DFT results

Task: estimate the DFT-PBEsol result for tetragonal ordered Hf₀.₅Zr₁.₅Hg (space group P4mm, tetragonal) (remark: without LO-TO splitting).
Answer: top zone-centre optical mode 191 cm⁻¹

Task: estimate the hybrid DFT (HSE06) result for rhombohedral Sc₂SiSe (space group R3̄m, rhombohedral).
Answer: density of states within about 0.2 eV of the Fermi energy 0.137 states/eV per atom

Task: estimate the DFT-PBEsol result for palmierite-type Ba₃P₂O₈.
Answer: lowest zone-center optical phonon frequency (negative if imaginary) 59.57 cm⁻¹, orientation-averaged phonon thermal conductivity at 300 K 1.621 W/m-K, in-plane (⊥ c) lattice thermal conductivity at 300 K 1.465 W/m-K, c-axis κ_lat at 300 K 1.933 W/m-K and average κL at 300 K (isotopically pure) 1.625 W/m-K

Q: What does DFT-PBEsol give for trigonal ordered Si₀.₅Ge₀.₃₇₅Sn₀.₁₂₅ (space group P3m1, trigonal)?
A: The density of states within about 0.2 eV of the Fermi energy is 0.095 states/eV per atom.

Q: What does LAK give for tetragonal ZnAu₂SiTe₄ (space group I4̄2m, tetragonal) (remark: doubtful: it includes the strain energy of another functional's geometry)?
A: The E_form is -0.2 eV/atom.

Q: What does rVV10 give for monoclinic CoAsO₄ (space group C2/m, monoclinic) (biaxial ε∥ = +1.2%, (100) plane)?
A: The volume is 11 Å³ per atom.

Task: estimate the DFT (LDA) result for B2 RuV (space group Pm3̄m, cubic).
Answer: density of states within about 0.4 eV of the Fermi energy 1.584 states/eV per atom

Task: estimate the GW (G₀W₀@PBE) result for aluminum arsenide (AlAs) (P = 4.5 GPa).
Answer: calculated Eg 1.9 eV
Measurements on AlAs (F-43m) at ambient pressure find a band gap of 2.2 eV (298 K).

Task: estimate the hybrid DFT (HSE06) result for bcc indium.
Answer: density of states within about 0.4 eV of the Fermi energy 0.422 states/eV per atom

Task: estimate the PET-MAD-S 1.6 (machine-learned potential) result for rhombohedral ScGa₅InN₇ (space group R3m, rhombohedral).
Answer: lowest zone-center optical phonon frequency (negative if imaginary) 47.79 cm⁻¹

Q: What does DFT-PBEsol give for orthorhombic AgNiSr₂Si₆ (space group Amm2, orthorhombic)?
A: The K0 is 88 GPa.

Q: What does DFT (r2SCAN) give for monoclinic MoW₂Ta₂ (space group C2/m, monoclinic)?
A: The calculated Eg is 0.0 eV.

Task: estimate the DFT (r2SCAN) result for monoclinic PdNi₂Ti₂ (space group C2/m, monoclinic) (remark: doubtful: it relaxed to a cell whose proportions differ from the given one's by over 8%).
Answer: volume 14 Å³ per atom

Q: What does DFT-PBEsol give for tetragonal ordered Ge₀.₂₅Si₀.₇₅ (space group I4̄2d, tetragonal)?
A: The volume is 21 Å³ per atom.

Task: estimate the DFT (LDA) result for tetragonal PbCuNi₂ (space group I4/mmm, tetragonal) (remark: without LO-TO splitting).
Answer: top zone-centre optical mode 224 cm⁻¹

Task: estimate the DFT-PBEsol result for trigonal Ba₃STe₂ (space group P3̄m1, trigonal).
Answer: low-frequency dielectric constant 14

Q: What does DFT-PBEsol give for Nb2ZrTiN4 (space group P3m1) (on the lattice of Hf2ZrTiN4)?
A: The ab-plane electron-phonon resistivity at 300 K is 65.13 μΩ-cm, the phonon-limited electrical resistivity ρc at 300 K is 31.10 μΩ-cm, the electron-phonon coupling constant λ is 0.326 and the mean free path of electrons at 300 K is 5.445 nm.

Task: estimate the hybrid DFT (HSE06) result for orthorhombic AuRb₂Cl (space group Cmcm, orthorhombic) (under uniaxial strain of -2.4% in the [010] direction).
Answer: calculated smallest valence-to-conduction band gap at the same k-point 0.792 eV, strain energy Es 1.584 meV/atom and σ (uniaxial, tension positive) -0.579 GPa

Q: What does DFT-PBEsol give for orthorhombic Ta₂HfC₃ (space group Immm, orthorhombic)?
A: The lowest zone-center optical phonon frequency (negative if imaginary) is 130.8 cm⁻¹.

Q: What does MS0 give for LaAuOS (space group Cmme)?
A: The mh* (harmonic average over directions) is 0.292 m₀.

Task: estimate the DFT (r2SCAN) result for cubic AlPt₇ (space group Fm3̄m, cubic) (remark: doubtful).
Answer: density of states within about 0.2 eV of the Fermi energy 1.046 states/eV per atom

Task: estimate the BEEF-vdW result for Al4TiGeO10 (space group Amm2).
Answer: conduction-band effective mass 4.65 m₀

Task: estimate the DFT-PBEsol result for Ca2N2F (space group C2/c) (remark: without LO-TO splitting).
Answer: top zone-centre optical mode 1270 cm⁻¹

Task: estimate the DFT (r2SCAN) result for trigonal Y₃SbBi₂ (space group P3̄m1, trigonal).
Answer: density ρ 7.195 g/cm³, mean NN distance 3.134 Å, a-axis lattice constant 4.441 Å, c 10.90 Å and average distance from the Sb site to its 6 nearest neighbors 3.114 Å

Q: What does DFT (r2SCAN) give for hexagonal SnNi (space group P6/mmm, hexagonal)?
A: The lowest zone-center optical phonon frequency (negative if imaginary) is 86.15 cm⁻¹.

Task: estimate the DFT (LDA) result for tetragonal Mo₄W₂TaAg (space group P4/mmm, tetragonal) (remark: doubtful: it includes the strain energy of another functional's geometry).
Answer: E_form 0.2 eV/atom

Q: What does DFT (LDA) give for calcium oxide (CaO) (P = 12 GPa)?
A: The calculated Eg is 3.4 eV.
In the lab, CaO (rocksalt, Fm-3m) at ambient pressure shows a band gap of 6.9 eV.

Task: estimate the OFR2 result for BaMgZnGa2 (space group F222).
Answer: density of states within about 0.4 eV of the Fermi energy 0.493 states/eV per atom

Q: What does DFT (r2SCAN) give for hexagonal GaPtSc (space group P6₃/mmc, hexagonal)?
A: The E_form is -1.1 eV/atom.

Task: estimate the PET-OMat-S (machine-learned potential) result for tetragonal MnV₂ (space group I4/mmm, tetragonal).
Answer: Hill shear modulus 89.87 GPa, aggregate Young's modulus Y (VRH) 236.3 GPa, c11 377.3 GPa, c12 133.7 GPa, c13 134.9 GPa and c33 354.1 GPa

Task: estimate the DFT (r2SCAN) result for tetragonal ScYTe (space group P4/nmm, tetragonal).
Answer: volume 25 Å³ per atom

Q: What does MACE-MPA-0 (machine-learned potential) give for cubic Ag₇Si (space group Fm3̄m, cubic)?
A: The polycrystalline P-wave velocity is 3.481 km s⁻¹, the aggregate shear-wave velocity VS is 1.571 km s⁻¹ and the Debye temperature from elastic constants is 202.8 K.